Simulation summary

Task: estimate the binary-encounter-Bethe (BEB) theory on G0W0 levels//ωB97X-D3(BJ) result for gaseous PCl2(OtBu) (name: (tert-butoxy)dichlorophosphine) (remark: this method missed its lab check).
Answer: maximum total electron-impact ionization cross section 23.0 Å²

Q: What does binary-encounter-Bethe (BEB) theory on Hartree-Fock orbitals with an ωB97M-V threshold give for gaseous SnMe3Cl (name: chlorotrimethyltin) (remark: this method missed its lab check)?
A: The maximum total electron-impact ionization cross section is 16.0 Å².

Task: estimate the binary-encounter-Bethe (BEB) theory on G0W0 levels//ωB97X-D3(BJ) result for gaseous InFBr (name: bromofluoroindium) (remark: this method missed its lab check).
Answer: maximum total electron-impact ionization cross section 9.43 Å²

Q: What does binary-encounter-Bethe (BEB) theory on G0W0 levels//ωB97X-D3(BJ) give for gaseous AlH2(NMe2) (name: (dimethylamido)dihydridoaluminium) (remark: this method missed its lab check)?
A: The maximum total electron-impact ionization cross section is 12.5 Å².

Task: estimate the binary-encounter-Bethe (BEB) theory on Hartree-Fock orbitals with an ωB97M-V threshold result for gaseous WOCl4(thf) (name: tetrachlorooxo(tetrahydrofuran)tungsten) (remark: not checked against measurements; its ionization threshold is unsure).
Answer: maximum total electron-impact ionization cross section 27.2 Å² and peak position of the electron-impact ionization cross section 79 eV

Q: What does binary-encounter-Bethe (BEB) theory on G0W0 levels//ωB97X-D3(BJ) give for gaseous NbF5(PMe3) (name: pentafluoro(trimethylphosphine)niobium) (remark: not checked against measurements)?
A: The maximum total electron-impact ionization cross section is 22.0 Å² and the peak position of the electron-impact ionization cross section is 92 eV.

Task: estimate the binary-encounter-Bethe (BEB) theory on G0W0 levels//ωB97X-D3(BJ) result for gaseous GeHCl2 (name: dichlorogermyl radical) (remark: this method missed its lab check).
Answer: maximum total electron-impact ionization cross section 10.8 Å²

Q: What does binary-encounter-Bethe (BEB) theory on G0W0 levels//ωB97X-D3(BJ) give for gaseous SiH(OMe) (name: hydrido(methoxo)silicon) (remark: this method missed its lab check)?
A: The maximum total electron-impact ionization cross section is 8.67 Å².

Task: estimate the binary-encounter-Bethe (BEB) theory on G0W0 levels//ωB97X-D3(BJ) result for gaseous Ga(C5Me5)Me2 (name: dimethyl(pentamethylcyclopentadienyl)gallium) (remark: this method missed its lab check).
Answer: maximum total electron-impact ionization cross section 37.3 Å²

Q: What does binary-encounter-Bethe (BEB) theory on Hartree-Fock orbitals with an ωB97M-V threshold give for gaseous GaMe2(CH2tBu) (name: dimethyl(neopentyl)gallium) (remark: this method missed its lab check)?
A: The maximum total electron-impact ionization cross section is 22.3 Å².

Task: estimate the binary-encounter-Bethe (BEB) theory on G0W0 levels//ωB97X-D3(BJ) result for gaseous Mo(NtBu)2(OH) (name: bis(tert-butylimido)(hydroxo)molybdenum) (remark: not checked against measurements).
Answer: maximum total electron-impact ionization cross section 35.7 Å² and peak position of the electron-impact ionization cross section 74 eV

Task: estimate the binary-encounter-Bethe (BEB) theory on Hartree-Fock orbitals with an ωB97M-V threshold result for gaseous Ge(SH)3 (name: tris(sulfanyl)germanium) (remark: this method missed its lab check).
Answer: maximum total electron-impact ionization cross section 15.2 Å²

Task: estimate the binary-encounter-Bethe (BEB) theory on G0W0 levels//ωB97X-D3(BJ) result for gaseous W(OH) (name: hydroxotungsten) (remark: not checked against measurements; a ground state's spin is unsure).
Answer: maximum total electron-impact ionization cross section 9.19 Å² and peak position of the electron-impact ionization cross section 61 eV

Task: estimate the binary-encounter-Bethe (BEB) theory on G0W0 levels//ωB97X-D3(BJ) result for gaseous CaBr (name: calcium monobromide) (remark: this method missed its lab check).
Answer: maximum total electron-impact ionization cross section 9.83 Å²

Task: estimate the binary-encounter-Bethe (BEB) theory on G0W0 levels//ωB97X-D3(BJ) result for gaseous S(OtBu)2 (name: bis(tert-butoxo)sulfur) (remark: this method missed its lab check).
Answer: maximum total electron-impact ionization cross section 30.4 Å²

Task: estimate the binary-encounter-Bethe (BEB) theory on Hartree-Fock orbitals with an ωB97M-V threshold result for gaseous GePhCl3 (name: trichloro(phenyl)germane) (remark: this method missed its lab check).
Answer: maximum total electron-impact ionization cross section 23.3 Å²

Task: estimate the binary-encounter-Bethe (BEB) theory on G0W0 levels//ωB97X-D3(BJ) result for gaseous GaMe2(hfac) (name: (hexafluoroacetylacetonato)dimethylgallium) (remark: this method missed its lab check).
Answer: maximum total electron-impact ionization cross section 26.8 Å²

Task: estimate the binary-encounter-Bethe (BEB) theory on G0W0 levels//ωB97X-D3(BJ) result for gaseous AlMe(SiMe3) (name: methyl(trimethylsilyl)aluminium) (remark: this method missed its lab check).
Answer: maximum total electron-impact ionization cross section 21.0 Å²

Task: estimate the binary-encounter-Bethe (BEB) theory on G0W0 levels//ωB97X-D3(BJ) result for gaseous As(NMe2)3 (name: tris(dimethylamino)arsine) (remark: this method missed its lab check).
Answer: maximum total electron-impact ionization cross section 30.4 Å²

Task: estimate the binary-encounter-Bethe (BEB) theory on G0W0 levels//ωB97X-D3(BJ) result for gaseous GaMe3(OMe2) (name: (dimethyl ether)trimethylgallium) (remark: this method missed its lab check).
Answer: maximum total electron-impact ionization cross section 21.3 Å²

Q: What does binary-encounter-Bethe (BEB) theory on Hartree-Fock orbitals with an ωB97M-V threshold give for gaseous SiMeCl3 (name: trichloro(methyl)silane) (remark: this method missed its lab check)?
A: The maximum total electron-impact ionization cross section is 14.4 Å².

Q: What does binary-encounter-Bethe (BEB) theory on G0W0 levels//ωB97X-D3(BJ) give for gaseous MoCl(OEt) (name: chloro(ethoxo)molybdenum) (remark: not checked against measurements)?
A: The maximum total electron-impact ionization cross section is 17.1 Å² and the peak position of the electron-impact ionization cross section is 72 eV.

Task: estimate the binary-encounter-Bethe (BEB) theory on G0W0 levels//ωB97X-D3(BJ) result for gaseous Y(OEt)3 (name: triethoxoyttrium) (remark: not checked against measurements).
Answer: maximum total electron-impact ionization cross section 28.5 Å² and peak position of the electron-impact ionization cross section 78 eV

Q: What does binary-encounter-Bethe (BEB) theory on G0W0 levels//ωB97X-D3(BJ) give for gaseous RuCpH(CO) (name: carbonyl(cyclopentadienyl)hydridoruthenium) (remark: not checked against measurements)?
A: The maximum total electron-impact ionization cross section is 22.1 Å² and the peak position of the electron-impact ionization cross section is 74 eV.